Manganese substituting for zinc (MnZn) in GaInZnO4 (R3m, rhombohedral) was studied in r2SCAN with HSE06 band edges, where its unpaired electrons (charge +3) equals 2, its unpaired electrons (charge +2) equals 3, its unpaired electrons (charge +1) equals 4 and its unpaired electrons (charge 0) equals 5.